Simulation summary

Within PET-OMat-S (machine-learned potential), triclinic Pd13Sn2 in P-1, No. 2 is found to have a ΔEf of -0.30 eV/atom. Within DFT (r2SCAN), Ti12C3ON2 in Cmm2 is found to have a calculated density of 4.770 g/cm3, an average nearest-neighbour interatomic distance of 2.079 Å, a unit cell dimension a of 7.029 Å, a lattice parameter b of 7.036 Å, a unit-cell edge length c of 9.214 Å and an average distance from C to its 6 nearest neighbors of 2.104 Å. Within r²SCAN+SOC, a (001)-oriented surface of monoclinic Ag2Zn3Ga2 in C2/m, No. 12 (13.0 Å thick film) is found to have a theoretical energy band gap of 0.00 eV. Within DFT-PBEsol, a (11-20)-oriented surface of rhombohedral FeCoPtNi in R3m, No. 160 (3.9 Å thick film) is found to have a mean density of states in a window of roughly ±0.2 eV centred on EF of 1.332 states/eV per atom, a spin polarization ratio near the Fermi energy of -61.60 % and a highest spin magnetic moment among all atomic sites of 2.964 μ_B. tetragonal SrLaAs2O8 in I-4, No. 82 was studied in PBEsol+D3(BJ), where its mean density of states in a window of roughly ±0.4 eV centred on EF equals 0.759 states/eV per atom. Within DFT (r2SCAN), an antimony atom occupying a tin lattice site (SbSn) in monoclinic YIn2SnSe4 in P2/m, No. 10 (1 out of 4) is found to have a unit cell dimension a of 7.408 Å, a lattice parameter b of 4.159 Å, a unit-cell edge length c of 7.591 Å, a doped-site bond distance d_avg, averaged over the 6 nearest neighbours of 2.953 Å and a per-atom volume change ΔV/V0 of 1.152 %. Within HSE12s, a (010)-oriented surface of monoclinic ordered CaS0.8Se0.2 in C2/m, No. 12 (6.0 Å thick film) is found to have a CBM depth below vacuum of 2.32 eV. Within r²SCAN+SOC, a (001)-oriented surface of orthorhombic ZrPdIn2 in Cmcm, No. 63 (3.5 Å thick film) is found to have a mean density of states in a window of roughly ±0.2 eV centred on EF of 1.487 states/eV per atom. Within PET-OMat-S (machine-learned potential), a scandium atom occupying a calcium lattice site (ScCa) (next to 12 Al, 3 Ba and 1 Ca) in trigonal ordered Ba0.25Ca0.75Al2 in P3m1, No. 156 (1 out of 9) is found to have a substitutional energy of 0.13 eV. Within DFT (r2SCAN), tetragonal Zn6S2Se3Te in P-4m2, No. 115 is found to have a unit cell dimension a of 4.006 Å and a unit-cell edge length c of 16.85 Å. A 2D sheet of monoclinic ordered Hf0.6Zr0.4Se2 in C2/m, No. 12 (2-layer) was studied in r²SCAN+D3(BJ)-ATM, where its CBM depth below vacuum equals 5.11 eV. Within MACE-MPA-0 (machine-learned potential), a (100)-oriented surface of monoclinic TaPd2Au6 in C2/m, No. 12 (11.7 Å thick film) is found to have a surface energy σ of 0.92 J/m2.